{"formula": "AlSb", "sg": "F-43m, cubic", "case": "Au_Al substitutional defect at a 90° Shockley partial with Al core, Burgers vector 1/6⟨112⟩, line along ⟨110⟩, glide plane (111), core structure: glide set, with the double-period reconstruction, one defect per 17.5 Å of line", "xc": "HSE06 on r2SCAN geometries", "remark": "not checked against measurements", "most stable charge state (at the core, Fermi level at mid-gap) [e]": 0.00, "most stable charge state (in the bulk, Fermi level at mid-gap) [e]": -2, "transition level above the bulk valence band (+2/0, at the core) [eV]": 0.48, "transition level above the bulk valence band (+1/0, in the bulk) [eV]": 0.07, "transition level above the bulk valence band (0/-1, in the bulk) [eV]": 0.40, "transition level above the bulk valence band (-1/-2, in the bulk) [eV]": 0.74}
{"formula": "reaction Al(CH3CH(CH2)CH3)3I* → Al(CH3CH(CH2)CH3)3* + I* on Al/Cu-terminated θ-CuAl2(101)", "xc": "rev-vdW-DF2", "remark": "this method missed its lab check; no saddle was found on the path", "energy of the proposed path's top above the adsorbed reactant [eV]": 0.13}
{"formula": "non-crystalline InGaZnO4", "case": "In atom (bonded to 6 O; 3.76 Å from the defect) at an O vacancy holding one H (charge -1; as H on metal; the missing O was bonded to 2 In and 2 Zn; nearest metals Zn at 1.8 Å, Zn at 2.0 Å, In at 2.1 Å, In at 2.6 Å and Zn at 3.8 Å)", "xc": "HSE06 on r2SCAN geometries", "remark": "such values missed their lab check, which had only other elements; a learned potential made the glass; it may ionize in a larger cell; metals trap two of the electrons, and in HSE06 such forms are almost never as stable as charge +1", "quadrupole coupling C_Q of ¹¹⁵In [MHz]": 176}
{"formula": "bare Pt(111) surface", "case": "C atom (bonded to O and 2 C, and to Pt of the surface; C-O 1.36 Å, C-C 1.49 to 1.53 Å, C-surface Pt 2.11 Å) of intact adsorbed hexafluoroacetylacetone (enol), θ = 0.94 nm⁻²", "xc": "PBEsol ΔSCF on r2SCAN+rVV10 geometries", "remark": "its lab check passed, but had no case like this", "core-level C 1s binding energy (from the Fermi level, calibrated to one measured line) [eV]": 285.64}
{"formula": "a-InGaO (In:Ga = 2:1)", "case": "O atom (bonded to 3 In and 1 Ga; to 2 In and 1 Ga without the defect; 2.34 Å from the defect) at an O vacancy with one H 4.3 Å away (charge -1; as H on metal; the missing O was bonded to 2 In and 1 Ga; the metals nearest to the vacant site are In at 1.8 Å, In at 2.0 Å, In at 2.2 Å, In at 2.3 Å and In at 3.8 Å)", "xc": "r²SCAN", "remark": "not checked against measurements; a learned potential made the glass; it may ionize in a larger cell; metals trap two of the electrons, and in HSE06 such forms are almost never as stable as charge +1; without the cell's charged background, about 0.2 eV higher per unit of positive charge; with the core hole its sign may differ", "initial-state O 1s binding-energy shift (relative to its element's mean in the defect-free film) [eV]": -0.42, "initial-state O 1s binding-energy shift (relative to the same atom without the defect) [eV]": -0.31}
{"formula": "A-type La2O3", "case": "V_O–Al_La pair, charge +1, spin 1/2, on the O site with 6 La at a mean 2.73 Å, about Cs symmetry, nucleus: Al with 4 O at 1.80 to 1.81 Å, part of the defect, 6.01 Å from the atom with the most spin", "xc": "HSE", "remark": "the isotropic part lacks core polarization", "principal ²⁷Al hyperfine value (smallest in size) [MHz]": -1.74, "principal ²⁷Al hyperfine value (middle in size) [MHz]": -2.58, "principal ²⁷Al hyperfine value (largest in size) [MHz]": -2.66}
{"formula": "the aqueous oxidation of the Si-Si bond of SiH(OSiH3)2-SiH3 (a cluster model of silicon's native oxide) by peracetic acid with HF", "case": "3 further explicit waters, etchant at 1 mol/L, its parts already together, multistep oxidation", "xc": "LC-ωPBE-D3(BJ)/SMD//B3LYP-D4", "remark": "this method missed its lab check", "Gibbs energy of the reactant complex relative to the separated reactants (25 °C) [kJ/mol]": 28.7, "Gibbs energy of the first transition state relative to the separated reactants (Si-O forms and 3 H transfers, 25 °C) [kJ/mol]": 69.7, "Gibbs energy of the intermediate relative to the separated reactants (adduct, 25 °C) [kJ/mol]": 64.7, "Gibbs energy of the second transition state relative to the separated reactants (Si-O forms, Si-Si breaks, O-O breaks and H transfer, 25 °C) [kJ/mol]": 109.9, "Gibbs energy of the product complex relative to the separated reactants (25 °C) [kJ/mol]": -526.5}
{"formula": "clean m-HfO2(-111)", "case": "C atom (bonded to 3 H and C; 3.8 Å above the adsorbate-free surface's top heavy atom; one of 2 alike) of intact adsorbed SiH3(NiPr2), θ = 0.76 nm⁻²", "xc": "HSE06 ΔSCF on r2SCAN+rVV10 geometries", "remark": "its lab check passed, but had no case like this; at best metastable, as a reacted form is lower", "core-level C 1s binding energy (from the vacuum level of the adsorbate-free surface, calibrated to one measured line) [eV]": 289.72}
{"formula": "HfZrO4", "sg": "Pc", "case": "La on Zr's site next to a vacancy of O, on the O site with 1 Hf + 2 Zr neighbours at a mean 2.11 Å, net spin 0 μB at charge -1 and 1 μB at charge -2", "xc": "r²SCAN", "remark": "one charge is never the lowest (negative U); from an extrapolated curve; such barriers missed their lab check, and real ones can be far lower", "classical capture barrier from the configuration-coordinate curves (electron capture at charge -1) [eV]": 0.14, "Marcus capture barrier (electron capture at charge -1) [eV]": 0.15}
{"formula": "NbN", "sg": "P-6m2, hexagonal", "case": "Y diffusing by the vacancy mechanism, substitutional on the Nb site, paired with a Nb vacancy, chemical potentials limited by the elemental phases or spontaneous vacancy formation, competing compounds neglected", "xc": "optB86b-vdW on r2SCAN geometries", "remark": "the same calculation in r2SCAN missed its lab check; diffusion in real samples may be far faster", "activation energy of diffusion with equilibrium vacancies (Nb-rich) [eV]": 6.09, "activation energy of diffusion with equilibrium vacancies (N-rich) [eV]": 3.42}
{"formula": "MgO", "case": "H_i–Na_Mg pair, charge -1, spin 1/2, about C3v symmetry, nucleus: O with 1 H at 2.00 Å and 6 Mg at 2.05 to 2.19 Å, 2.0 Å from the atom with the most spin", "xc": "HSE", "remark": "this charge is never the stable one", "principal ¹⁷O hyperfine value (smallest in size) [MHz]": -58.2, "principal ¹⁷O hyperfine value (middle in size) [MHz]": -58.2, "principal ¹⁷O hyperfine value (largest in size) [MHz]": -107, "core-polarization part of the isotropic ¹⁷O hyperfine coupling [MHz]": 12.7}
{"formula": "the reaction MoCl5* + SiI3* → MoCl4* + SiClI3* on Si-terminated hexagonal MoSi2(10-11)", "xc": "RPBE//rev-vdW-DF2", "remark": "this method puts whole depositions too far uphill; the surface itself rearranges; an adsorbate has partly split", "reaction energy (each species adsorbed separately) [eV]": -0.05}
{"formula": "RuSi", "sg": "Pm-3m, cubic", "case": "Ge diffusing by the vacancy mechanism, substitutional on the Si site, paired with V_Si", "xc": "r²SCAN", "Bader charge of Ge (in the lowest state) [e]": 0.38, "magnetic moment of Ge (in the lowest state) [μB]": 0, "relaxation volume (in the lowest state) [Å³]": -3.5, "shortest Ge-Ru distance (in the lowest state) [Å]": 2.51, "shortest Ge-Si distance (in the lowest state) [Å]": 2.93}
{"formula": "Ti3SiC2", "sg": "P63/mmc", "case": "Pd on Ti's site, the lowest of the inequivalent sites", "xc": "PBEsol on r2SCAN geometries", "remark": "not checked against measurements", "solution energy (against bulk Pd and bulk Ti) [eV]": 2.95}
{"formula": "diffusion of the W vacancy along the (211) twin boundary in C11b WSi2", "xc": "GGA-PBEsol", "remark": "not checked against measurements; may depend on the cell's width", "segregation energy from the same defect in bulk WSi2 (negative if bound) [eV]": -0.37}
{"formula": "VN", "sg": "P-6m2, hexagonal", "case": "Na solute, rich limits from the elemental reference phases or the onset of spontaneous vacancy formation, neglecting secondary compound phases", "xc": "RPBE on r2SCAN geometries", "remark": "the same calculation in r2SCAN missed its lab check; a structure wasn't relaxed in its final electronic state; this route is in doubt", "equilibrium activation energy of diffusion by V vacancies, from its most stable site (V-rich) [eV]": 5.97, "equilibrium activation energy of diffusion by V vacancies, from its most stable site (N-rich) [eV]": 4.03}